tetragonal Zr₂Co₂Ag intermetallic [P4/mbm] was studied in r2SCAN, where its absorption of a small sphere in water (400 to 700 nm) equals 13 μm²/μm³ and its absorption of a small sphere in water (700 to 1350 nm) equals 4.3 μm²/μm³.
Within r2SCAN, tetragonal Pt₂MnAl intermetallic [P4/mmm] is found to have an absorption of a small sphere in water (400 to 700 nm) of 13 μm²/μm³ and an absorption of a small sphere in water (700 to 1350 nm) of 3.7 μm²/μm³.
Within r2SCAN, IrPt3Ge4 [Pm] is found to have an absorption of a small sphere in water (400 to 700 nm) of 10 μm²/μm³ and an absorption of a small sphere in water (700 to 1350 nm) of 4.4 μm²/μm³.
monoclinic Rh₅Ir₇ intermetallic [C2/m] was studied in r2SCAN, where its absorption of a small sphere in water (400 to 700 nm) equals 6.9 μm²/μm³ and its absorption of a small sphere in water (700 to 1350 nm) equals 1.6 μm²/μm³.
Within r2SCAN, hexagonal lithium nickel silicide LiNi₆Si₆ [P6/mmm] is found to have an absorption of a small sphere in water (400 to 700 nm) of 15 μm²/μm³ and an absorption of a small sphere in water (700 to 1350 nm) of 4.9 μm²/μm³.
Within r2SCAN, Y5Al2Bi [I4/mcm] is found to have an absorption of a small sphere in water (400 to 700 nm) of 20 μm²/μm³ and an absorption of a small sphere in water (700 to 1350 nm) of 5.7 μm²/μm³.
Within r2SCAN, trigonal barium palladium platinum silicide BaPdPt₂Si₂ [P3̄m1] is found to have an absorption of a small sphere in water (400 to 700 nm) of 27 μm²/μm³ and an absorption of a small sphere in water (700 to 1350 nm) of 3.3 μm²/μm³.
orthorhombic La₂Au₃Al intermetallic [Pmm2] was studied in r2SCAN, where its absorption of a small sphere in water (400 to 700 nm) equals 28 μm²/μm³ and its absorption of a small sphere in water (700 to 1350 nm) equals 5.8 μm²/μm³.
Within r2SCAN+rVV10, La3ZnN [Pnma] is found to have an absorption of a small sphere in water (400 to 700 nm) of 24 μm²/μm³ and an absorption of a small sphere in water (700 to 1350 nm) of 5.7 μm²/μm³.
Within r2SCAN, rhombohedral Zr₂PdAl₃ intermetallic [R3̄m] is found to have an absorption of a small sphere in water (400 to 700 nm) of 17 μm²/μm³ and an absorption of a small sphere in water (700 to 1350 nm) of 5.3 μm²/μm³.
rhombohedral Sc₃IrZn₈ intermetallic [R3m] was studied in r2SCAN, where its absorption of a small sphere in water (400 to 700 nm) equals 15 μm²/μm³ and its absorption of a small sphere in water (700 to 1350 nm) equals 5.2 μm²/μm³.
monoclinic V₆P₂N [C2/m] was studied in r2SCAN, where its absorption of a small sphere in water (400 to 700 nm) equals 12 μm²/μm³ and its absorption of a small sphere in water (700 to 1350 nm) equals 4.2 μm²/μm³.
Within r2SCAN, Mg6In2Ga [P-62m] is found to have an absorption of a small sphere in water (400 to 700 nm) of 6.3 μm²/μm³ and an absorption of a small sphere in water (700 to 1350 nm) of 2.3 μm²/μm³.
rhombohedral Ta₆Zn₇ intermetallic [R3̄m] was studied in r2SCAN, where its absorption of a small sphere in water (400 to 700 nm) equals 14 μm²/μm³ and its absorption of a small sphere in water (700 to 1350 nm) equals 4.4 μm²/μm³.
rhombohedral magnesium gallium nitride Mg₆Ga₅N [R3̄c] was studied in r2SCAN, where its absorption of a small sphere in water (400 to 700 nm) equals 9.9 μm²/μm³ and its absorption of a small sphere in water (700 to 1350 nm) equals 4.5 μm²/μm³.
Within r2SCAN, trigonal SrLa₂Ru intermetallic [P3̄m1] is found to have an absorption of a small sphere in water (400 to 700 nm) of 19 μm²/μm³ and an absorption of a small sphere in water (700 to 1350 nm) of 6.5 μm²/μm³.